First-principles data

| Crystal | System | Functional | Remark | Result |
|---|---|---|---|---|
| Ir(CO) on IrSi(011) (axes b < a < c), Si termination, precovered with 15.3 Si per nm² | simulation cell of 1.57 nm² in the surface plane | rev-vdW-DF2 | the surface itself rearranges; the layer rearranges into a lower form than its reference; an adsorbed state may be short-lived; the layer is metastable | net adsorbate charge (Bader partitioning of the electron density) -1.18 e; adsorption-induced work function change 0.14 eV; largest harmonic frequency of the adsorbed species 1985 cm-1 |
| CFO adsorbed on Rh(100) | - | rev-vdW-DF2 | - | net adsorbate charge (Bader partitioning of the electron density) -0.60 e; work-function difference between the surface with and without the adsorbate, one adsorbate per 1.16 nm² 0.23 eV; largest harmonic frequency of the adsorbed species 1064 cm-1 |
| adsorbed H atom on the Si-terminated tetragonal WSi2(112) surface precovered with 9.6 Si atoms/nm² | simulation cell of 1.24 nm² in the surface plane | rev-vdW-DF2 | the surface itself rearranges | net adsorbate charge (Bader partitioning of the electron density) -0.62 e; adsorption-induced work function change -0.26 eV; largest harmonic frequency of the adsorbed species 2079 cm-1 |
| SiH3N(CH3)2 on nickel-terminated δ-Ni2Si(100) (axes b < a < c) with a pre-existing chlorine coverage of 5.7 atoms per nm² | simulation cell of 1.05 nm² in the surface plane | rev-vdW-DF2 | the layer rearranges into a higher form than its reference, and a lower one may exist; it may split as it lands | net adsorbate charge (Bader partitioning of the electron density) 0.25 e; adsorption-induced work function change -0.64 eV; largest harmonic frequency of the adsorbed species 3024 cm-1 |